Computed values

Calculations on an H atom (neighbours In at 1.86 Å (which has 4 O); nearest O at 2.43 and 2.69 Å) with the most spin in its sphere at interstitial H (charge 0; as H on metal; nearest metals In at 1.9 Å, Ga at 2.5 Å, In at 3.0 Å, Zn at 3.2 Å and In at 3.3 Å) in a-InGaZnO (In:Ga:Zn = 2:1:1) with HSE06 on r²SCAN geometries (remark: a learned potential made the glass; the structure isn't a minimum in HSE06; this form is never the stable one in HSE06) yield an A$_{iso}$(¹H) of 855 MHz, an A$_{min}$(¹H) (hyperfine principal value of smallest magnitude) of 852 MHz, a principal hyperfine parameter A$_{ii}$ of ¹H (second largest in magnitude) of 854 MHz and a principal ¹H hyperfine coupling constant of greatest magnitude of 858 MHz.
With LAK on r²SCAN geometries, we obtain for an H atom (neighbours Ga at 1.61 Å (which has 3 O), Zn at 1.68 Å (3 O); nearest O at 2.57 and 2.73 Å) at an O vacancy holding one H (charge 0; as H on metal; the missing O was bonded to 2 Ga and 1 Zn; nearest metals Ga at 1.6 Å, Ga at 2.0 Å, Zn at 2.2 Å, Ga at 3.3 Å and Ga at 3.5 Å) in non-crystalline Ga-Zn oxide of metal composition Ga:Zn = 1:1 (remark: not checked against measurements; a learned potential made the glass; it may ionize in a larger cell; this form is never the stable one in HSE06) an A$_{iso}$(¹H) of 78.2 MHz, an A$_{min}$(¹H) (hyperfine principal value of smallest magnitude) of 71.1 MHz, a principal hyperfine parameter A$_{ii}$ of ¹H (second largest in magnitude) of 71.6 MHz and a principal ¹H hyperfine coupling constant of greatest magnitude of 92.0 MHz.
Calculations on an H atom (neighbours Zn at 1.66 Å (which has 3 O), In at 1.97 Å (4 O); nearest O at 2.55 and 2.59 Å) at an O vacancy holding one H (charge 0; as H on metal; the missing O was bonded to 1 Ga and 2 Zn; nearest metals Ga at 1.7 Å, Zn at 1.8 Å, Zn at 1.8 Å, In at 3.1 Å and Zn at 3.5 Å) in amorphous InGaZnO4 of low density (5.24 g/cm³) with HSE06 on r²SCAN geometries (remark: not checked against measurements; a learned potential made the glass; it may ionize in a larger cell; this form is never the stable one in HSE06) yield an A$_{iso}$(¹H) of 90 MHz, an A$_{min}$(¹H) (hyperfine principal value of smallest magnitude) of 83.0 MHz, a principal hyperfine parameter A$_{ii}$ of ¹H (second largest in magnitude) of 83.0 MHz and a principal ¹H hyperfine coupling constant of greatest magnitude of 104 MHz.
With DFT-r2SCAN, we obtain for an H atom (neighbours Zn at 1.89 Å (which has 5 O), Zn at 2.18 Å (4 O); nearest O at 2.19 and 2.48 Å) with the most spin in its sphere at interstitial H (charge 0; as H on metal; nearest metals Zn at 1.9 Å, Zn at 2.2 Å, Zn at 2.7 Å, Zn at 2.7 Å and Zn at 2.9 Å) in non-crystalline In-Zn oxide of metal composition In:Zn = 1:3 (remark: a learned potential made the glass; this form is never the stable one in HSE06) an A$_{iso}$(¹H) of 1071 MHz, an A$_{min}$(¹H) (hyperfine principal value of smallest magnitude) of 1066 MHz, a principal hyperfine parameter A$_{ii}$ of ¹H (second largest in magnitude) of 1072 MHz and a principal ¹H hyperfine coupling constant of greatest magnitude of 1074 MHz.
With DFT-r2SCAN, we obtain for an H atom (neighbours Zn at 1.67 Å (which has 3 O), Zn at 1.78 Å (4 O); nearest O at 2.46 and 2.71 Å) at interstitial H (charge 0; as H on metal; nearest metals Zn at 1.7 Å, Zn at 1.8 Å, Zn at 3.1 Å, Zn at 3.3 Å and Ga at 3.3 Å) in non-crystalline Ga-Zn oxide of metal composition Ga:Zn = 1:5 (remark: a learned potential made the glass; the structure isn't a minimum in HSE06; this form is never the stable one in HSE06) an A$_{iso}$(¹H) of 287 MHz, an A$_{min}$(¹H) (hyperfine principal value of smallest magnitude) of 286 MHz, a principal hyperfine parameter A$_{ii}$ of ¹H (second largest in magnitude) of 286 MHz and a principal ¹H hyperfine coupling constant of greatest magnitude of 288 MHz.
With LAK on r²SCAN geometries, we obtain for an H that isn't a hydroxyl's at an O vacancy holding one H (charge 0; with one electron trapped on metals) in non-crystalline Ga-Zn oxide of metal composition Ga:Zn = 2:1 (remark: not checked against measurements; a learned potential made the glass; such forms are almost never the stable ones; some sites may ionize in a larger cell) an average isotropic ¹H HFCC for 14 sites of 48 MHz, an isotropic part of the hydrogen-1 hyperfine tensor (lowest of 14 sites) of 1 MHz, a maximum isotropic ¹H hyperfine coupling constant over 14 sites of 135 MHz, a 1σ spread in A$_{iso}$(¹H) across 14 sites of 49 MHz, an isotropic ¹H hyperfine coupling (mean over the 6 sites where it's bonded to 2 Ga) of 75 MHz and an isotropic ¹H hyperfine coupling (mean over the 7 sites where it's bonded to 1 Ga and 1 Zn) of 25 MHz.
With LAK on r²SCAN geometries, we obtain for an H atom (neighbours Zn at 1.61 Å (which has 2 O), In at 1.83 Å (4 O); nearest O at 2.48 and 2.81 Å) at an O vacancy holding one H (charge 0; as H on metal; the missing O was bonded to 2 In and 1 Zn; nearest metals Zn at 1.8 Å, In at 2.1 Å, In at 2.4 Å, Zn at 2.9 Å and Ga at 3.6 Å) in a-InGaZnO (In:Ga:Zn = 2:1:2) (remark: not checked against measurements; a learned potential made the glass; this form is never the stable one in HSE06) an A$_{iso}$(¹H) of 69.7 MHz, an A$_{min}$(¹H) (hyperfine principal value of smallest magnitude) of 67.2 MHz, a principal hyperfine parameter A$_{ii}$ of ¹H (second largest in magnitude) of 68.5 MHz and a principal ¹H hyperfine coupling constant of greatest magnitude of 73.5 MHz.
Calculations on an H atom (neighbours In at 1.91 Å (which has 5 O), Ga at 1.95 Å (4 O); nearest O at 1.99 and 2.27 Å) at interstitial H (charge 0; as H on metal; nearest metals In at 1.9 Å, Ga at 2.0 Å, Zn at 2.4 Å, In at 3.5 Å and Zn at 3.6 Å) in amorphous In-Ga-Zn oxide (In:Ga:Zn = 3:1:1) with LAK on r²SCAN geometries (remark: a learned potential made the glass; the structure isn't a minimum in HSE06; this form is never the stable one in HSE06) yield an A$_{iso}$(¹H) of 645 MHz, an A$_{min}$(¹H) (hyperfine principal value of smallest magnitude) of 641 MHz, a principal hyperfine parameter A$_{ii}$ of ¹H (second largest in magnitude) of 645 MHz and a principal ¹H hyperfine coupling constant of greatest magnitude of 650 MHz.